Computed values

| crystal | symmetry | case | method | remark | energy per atom referenced to the P$\bar{3}$m1-ordered phase with 25% unlike pairs [meV/atom] |
|---|---|---|---|---|---|
| RbTlAg2Te2 | Pnnm | P2/m order with 75% unlike pairs | r2SCAN | doubtful: a label or description may not fit the structure that was computed | 11.45 |
| RbAg2TlSe2 | Pmma | - | r2SCAN | - | 14.27 |
| Zr$_{2}$PdAuGa$_{2}$ | No. 156 | P3m1 order with 50% unlike pairs | r2SCAN | doubtful: it includes the strain energy of another functional's geometry | 8.694 |
| ordered Sr$_{0.5}$Ca$_{0.5}$O | No. 164 | P-3m1 order with 38% unlike pairs | r2SCAN | - | -0.464 |